Simulation summary

Formula & System & Method & Remark & Free-surface segregation energy from a substitutional site in bulk WSi$_2$ (negative if bound), solute on the WSi$_2$ fracture surface [eV] \\
\hline
Ni_Si substitutional defect at the coincidence-site interface of tetragonal-phase WSi$_2$(110) and Ti-terminated TiN(111) & 1 solute per 0.71 nm², 4:9 surface unit cell match, twist angle 0.2°, TiN strain 1.2% and 0.4% & r²SCAN & not checked against measurements; an idealized interface, with no sites tried inside the TiN; the conductor would break within itself first & -1.08 \\